tetragonal NbWC (P4/nmm) by r²SCAN -> formation energy from the elements -0.39 eV/atom
triclinic Tl15Sr16AuBr32Cl16 (P1) by r²SCAN+rVV10 -> formation energy from the elements -1.92 eV/atom
orthorhombic CaYNiGa3 (Pmmn) by r²SCAN -> formation energy from the elements -0.64 eV/atom
hexagonal LaSeF (P63/mmc) by HSE06 -> formation energy from the elements -3.23 eV/atom
rhombohedral Zn5I2O12 (R-3) by r²SCAN -> formation energy from the elements -1.00 eV/atom
trigonal LiBa4SbTe3 (P3m1) by optB86b-vdW -> formation energy from the elements -1.55 eV/atom
rhombohedral ZnSCl2 (R3) by r²SCAN -> formation energy from the elements -0.99 eV/atom
monoclinic SrLaFeMoO6 (P21) by r²SCAN -> formation energy from the elements -2.71 eV/atom
monoclinic Al2Te2Se (Cc) by r²SCAN+rVV10 -> formation energy from the elements -0.68 eV/atom
Cu2CdTiO4 (I-42m) by r²SCAN -> formation energy from the elements -1.56 eV/atom
trigonal ZnB3N3Te (P-3) by r²SCAN -> formation energy from the elements -1.15 eV/atom
tetragonal ZnAl4As4Te (I-4) by r²SCAN -> formation energy from the elements -0.55 eV/atom
K2Sc4S5 (P-3m1) by r²SCAN+rVV10 -> formation energy from the elements -1.89 eV/atom
Pd5Ag4Al (Cmmm) by r²SCAN -> formation energy from the elements -0.28 eV/atom
Ba6Mo5AsO24 (P-1) by r²SCAN -> formation energy from the elements -2.62 eV/atom
MnAu6Al2 (P-62m) by r²SCAN -> formation energy from the elements -0.23 eV/atom
cubic V4Mn3Fe (Im-3m) by r²SCAN -> formation energy from the elements -0.19 eV/atom
rhombohedral CaSn2Sb2 (R-3m) by r²SCAN+rVV10 -> formation energy from the elements -0.46 eV/atom
Y11W12SbO48 (Cm) by r²SCAN+U -> formation energy from the elements -2.82 eV/atom
cubic Ni2InO4 (Fd-3m) by r²SCAN -> formation energy from the elements -1.33 eV/atom
tetragonal CaCdO2 (I41/amd) by r²SCAN -> formation energy from the elements -2.26 eV/atom
orthorhombic PbHfO3 (Pnma) by r²SCAN -> formation energy from the elements -2.75 eV/atom
tetragonal NaTi4W18Bi4 (P4/mmm) by r²SCAN -> formation energy from the elements -0.05 eV/atom
Gd3Bi5O12 (I-43m) by r²SCAN -> formation energy from the elements -2.24 eV/atom